| Compound | System | Functional | Remark | Highest occupied level of the slab's upper half (relative to vacuum) [eV] | Lowest unoccupied level of the slab's upper half (relative to vacuum) [eV] |
|---|---|---|---|---|---|
| rearranged, initially bare monoclinic ZrO₂(001) surface at an adsorbed HBr coverage of 0.9 nm⁻² | 1.07 nm^2 surface supercell | r2SCAN+rVV10 | - | -7.67 | -3.26 |
| originally pristine β-phase Si₃N₄(10-10) surface that has adsorbed 4.5 HBr per square nanometer | 1.32 nm^2 surface supercell | HSE06//r2SCAN+rVV10 | a rebuilt layer, which a real surface needn't reach | -6.90 | -1.59 |
| Cl-for-H exchanged 4H-SiC(000-1) (9.2 per nm²) starting from one H on every top C | 0.98 nm^2 surface supercell | HSE06//r2SCAN+rVV10 | a rebuilt layer, which a real surface needn't reach; on the hexagonally stacked one of this polytype's two terraces; r2SCAN+rVV10 missed its lab check on level shifts | -6.06 | -3.74 |
| F-bearing fluorinated hexagonal La₂O₃(0001), restructured, after 3.3 HF/nm² have adsorbed | 1.20 nm^2 surface supercell | r2SCAN+rVV10 | a rebuilt layer, which a real surface needn't reach | -5.94 | -0.95 |